{"compound": "Ca3VO4", "space_group": "Pm-3m", "method": "CHGNet 0.3.0 (machine-learned potential)", "volume [Å³ per atom]": 13.4}
{"compound": "V6Ru16AsP6", "space_group": "Fm-3m", "method": "GGA-PBE", "volume [Å³ per atom]": 13.6}
{"compound": "NaH2N", "space_group": "P42/ncm", "method": "HSEsol", "theoretical smallest direct gap [eV]": 3.872}
{"compound": "GaSb", "space_group": "Pmmn", "observed": "GaSb (F-43m): formation enthalpy = -43.9 kJ/mol (298 K)", "method": "GGA-PBE", "energy of formation [eV per atom]": 0.03}
{"compound": "NiZnSb", "space_group": "F-43m", "method": "GGA-PBEsol", "density of states within about 0.2 eV of the Fermi level [states/eV per atom]": 0.370, "mean Fermi velocity [10⁵ m/s]": 8.601, "Drude plasma energy (mean over directions) [eV]": 6.723, "resistivity times mean free path, ρλ (mean over directions) [10⁻¹⁶ Ω m²]": 9.792}
{"compound": "In2Al5BN8", "space_group": "P3m1", "system": "at 3 GPa", "method": "optB88-vdW", "theoretical smallest direct gap [eV]": 1.116}
{"compound": "Si2CGe", "space_group": "R3m", "system": "+0.5% isotropic strain within the (0001) plane", "method": "GGA-PBE", "theoretical band gap [eV]": 0.00}
{"compound": "ordered W0.25Mo0.75N", "space_group": "P3m1", "system": "+0.8% isotropic strain within the (0001) plane", "method": "PET-OMat-S (machine-learned potential)", "volume [Å³ per atom]": 10.3}